First-principles data

When CuNi$_3$Pd (C2/m, no. 12) is calculated with r2SCAN, the bulk resistivity times mean free path along the axis where the product is largest is 11.6 ×10⁻¹⁶ Ω m² and the degree of transport spin polarisation is 66 %.
When Zr6Ge2B (P-62m) is calculated with r2SCAN, the bulk resistivity times mean free path along the axis where the product is largest is 33.3 ×10⁻¹⁶ Ω m².
When Ag$_4$F$_2$S (P2/m, no. 10) is calculated with r2SCAN, the bulk resistivity times mean free path along the axis where the product is largest is 404 ×10⁻¹⁶ Ω m².
When Ir$_3$La$_3$Zn$_2$ (Cmcm, no. 63) is calculated with r2SCAN, the bulk resistivity times mean free path along the axis where the product is largest is 33.1 ×10⁻¹⁶ Ω m².
We ran r²SCAN+rVV10 on La6BiTe5 (C2/m) and found that its bulk resistivity times mean free path along the axis where the product is largest is 19.1 ×10⁻¹⁶ Ω m².
When Al$_5$Ti$_3$ (I4/mmm, no. 139) is calculated with r2SCAN, the bulk resistivity times mean free path along the axis where the product is largest is 22.1 ×10⁻¹⁶ Ω m².
When Ag$_3$Al$_2$Yb (Cmmm, no. 65) is calculated with r2SCAN, the bulk resistivity times mean free path along the axis where the product is largest is 15.5 ×10⁻¹⁶ Ω m².
We ran r2SCAN on K2NiF4-type Ba$_2$O$_4$Ru and found that its bulk resistivity times mean free path along the axis where the product is largest is 372 ×10⁻¹⁶ Ω m² and its degree of transport spin polarisation is -75 %.
We ran r2SCAN on Ga$_2$MgPd$_8$ (C2/m, no. 12) and found that its bulk resistivity times mean free path along the axis where the product is largest is 16.2 ×10⁻¹⁶ Ω m².
We ran r2SCAN on Ge$_2$IrMg$_2$Ni (Ibam, no. 72) and found that its bulk resistivity times mean free path along the axis where the product is largest is 23.5 ×10⁻¹⁶ Ω m².
When Ag$_2$Ba$_2$Ga$_3$ (C2/m, no. 12) is calculated with r2SCAN, the bulk resistivity times mean free path along the axis where the product is largest is 25.0 ×10⁻¹⁶ Ω m².
We ran r2SCAN on CrIr$_3$ (P6$_3$/mmc, no. 194) and found that its bulk resistivity times mean free path along the axis where the product is largest is 8.47 ×10⁻¹⁶ Ω m² and its degree of transport spin polarisation is 40 %.
We ran r2SCAN on IrRu$_2$ (Pnma, no. 62) and found that its bulk resistivity times mean free path along the axis where the product is largest is 7.11 ×10⁻¹⁶ Ω m².
When IrPtRh$_2$ (P4/mmm, no. 123) is calculated with r2SCAN, the bulk resistivity times mean free path along the axis where the product is largest is 6.59 ×10⁻¹⁶ Ω m².
We ran r2SCAN on PRu$_2$SiY (I4mm, no. 107) and found that its bulk resistivity times mean free path along the axis where the product is largest is 19.2 ×10⁻¹⁶ Ω m².
When AuLa$_3$Rh$_8$ (R$\bar{3}$m, no. 166) is calculated with r2SCAN, the bulk resistivity times mean free path along the axis where the product is largest is 33.3 ×10⁻¹⁶ Ω m².